crystal & functional & remark & result \\
\hline
cubic Y$_{3}$Al$_{5}$O$_{12}$(110)/rhombohedral CuAlO$_{2}$(01$\bar{1}$2) & r2SCAN+rVV10 with HSE06 band edges & - & valence band step from CuAlO$_{2}$ to Y$_{3}$Al$_{5}$O$_{12}$ -2.07 eV; conduction band step from CuAlO$_{2}$ to Y$_{3}$Al$_{5}$O$_{12}$ 0.68 eV \\
cubic GaN(110)/orthorhombic YF$_{3}$(010) & r2SCAN+rVV10 with HSE06 band edges & - & valence band step from YF$_{3}$ to GaN 4.59 eV; conduction band step from YF$_{3}$ to GaN -2.72 eV \\
rhombohedral RbPrSe$_{2}$(10$\bar{1}$4)/rhombohedral AgScO$_{2}$(01$\bar{1}$2) & r2SCAN+rVV10 with HSE06 band edges & 4f levels left out & valence band step from AgScO$_{2}$ to RbPrSe$_{2}$ 0.97 eV; conduction band step from AgScO$_{2}$ to RbPrSe$_{2}$ -0.04 eV \\
monoclinic Ta$_{2}$O$_{5}$(100)/orthorhombic Gd$_{3}$GaO$_{6}$(110) & r2SCAN+rVV10 with HSE06 band edges & 4f levels left out & valence band step from Gd$_{3}$GaO$_{6}$ to Ta$_{2}$O$_{5}$ -1.25 eV; conduction band step from Gd$_{3}$GaO$_{6}$ to Ta$_{2}$O$_{5}$ -1.89 eV \\